DFT results

formula; space group; case; method; remark; result
monoclinic MnC2O6; P21/c; -2.4% (001) biaxial strain; r2SCAN+D3(BJ); -; calculated bandgap energy 2.05 eV
orthorhombic CuAl4; Ccce; -; PET-OMat-S (machine-learned potential); without LO-TO splitting; top zone-centre optical mode 318 cm-1
monoclinic AuCu3Sn4; C2/m; +3% shear, axes [010] and [100]; PET-OMAD-S (machine-learned potential); -; "strain energy 1.992 meV per atom; shear stress 1.099 GPa"
BiPd; Cmc21; -; revPBE; -; mean density of states in a window of roughly ±0.4 eV centred on EF 0.459 states/eV per atom